Simulation summary

crystal  symmetry  theory  result
monoclinic BiGaTe  Cm  r2SCAN+rVV10 and r2SCAN  C46 -4.6 GPa
r-BN  R3m  r2SCAN+rVV10 and r2SCAN  C11 934 GPa; C12 204 GPa; C13 -0.7 GPa; C33 38.0 GPa; C44 6.4 GPa; C14 4.0 GPa
Ag2CdSiTe3Se  Cm  r2SCAN+rVV10 and r2SCAN  C44 16.7 GPa; C55 19.0 GPa; C66 8.7 GPa; C15 1.3 GPa; C25 2.5 GPa; C35 2.3 GPa
monoclinic Ge₂Ta₂O₈(SO₄)  Cc  r²SCAN  C44 34.2 GPa; C55 34.9 GPa; C66 44.5 GPa; C15 -7.5 GPa; C25 -17.6 GPa; C35 -13.0 GPa